junction between InP and Zn0.5625Mg0.4375S0.4375Te0.5625, pseudomorphic on InP(110) / HSE06 + SOC / Ev(InP) - Ev(Zn0.5625Mg0.4375S0.4375Te0.5625): 0.219 eV / computed band gap of InP: 1.384 eV / computed band gap of Zn0.5625Mg0.4375S0.4375Te0.5625: 2.311 eV
junction between KSb0.5Ta0.5O3 and PbTi0.5Zr0.5O3, pseudomorphic on KNbO3(001) / a dielectric-dependent hybrid + SOC / Ev(KTa0.5Sb0.5O3) - Ev(PbZr0.5Ti0.5O3): -1.412 eV / computed band gap of KSb0.5Ta0.5O3: 4.916 eV / computed band gap of PbTi0.5Zr0.5O3: 3.136 eV
In0.6875Al0.25Ga0.0625P/Si0.125Ge0.875 on Ge(110) / HSE06 + SOC / Ev(In0.6875Al0.25Ga0.0625P) - Ev(Si0.125Ge0.875): -0.938 eV / computed band gap of In0.6875Al0.25Ga0.0625P: 2.029 eV / computed band gap of Si0.125Ge0.875: 0.767 eV
junction between AlN and Ga0.8125Al0.1875N, pseudomorphic on AlN(0001) / HSE06 + SOC (remark: this method failed a lab check: barrier for holes) / Ev(AlN) - Ev(Al0.1875Ga0.8125N): -0.732 eV
junction between Al0.875In0.125N and Ga0.6875Al0.3125N, pseudomorphic on GaN(0001) / HSE06 + SOC (remark: this method failed a lab check: barrier for holes) / Ev(In0.125Al0.875N) - Ev(Al0.3125Ga0.6875N): -0.228 eV
junction between Zn0.875Mg0.125Se0.9375Te0.0625 and AlSb0.1875P0.8125, pseudomorphic on GaAs(110) / HSE06 + SOC / Ev(Zn0.875Mg0.125Se0.9375Te0.0625) - Ev(AlP0.8125Sb0.1875): -0.587 eV / computed band gap of Zn0.875Mg0.125Se0.9375Te0.0625: 2.267 eV / computed band gap of AlSb0.1875P0.8125: 1.595 eV
In0.875Al0.125As0.3125Sb0.6875/Cd0.3125Mg0.6875S0.125Te0.875 on MgS0.1875Te0.8125(110) / HSE06 + SOC / Ev(In0.875Al0.125As0.3125Sb0.6875) - Ev(Cd0.3125Mg0.6875S0.125Te0.875): 1.110 eV / computed band gap of In0.875Al0.125As0.3125Sb0.6875: 0.199 eV / computed band gap of Cd0.3125Mg0.6875S0.125Te0.875: 2.292 eV
junction between Cd0.5Zn0.5S and Ge, pseudomorphic on Ge(110) / HSE06 + SOC / Ev(Zn0.5Cd0.5S) - Ev(Ge): -2.036 eV / computed band gap of Cd0.5Zn0.5S: 2.544 eV / computed band gap of Ge: 0.716 eV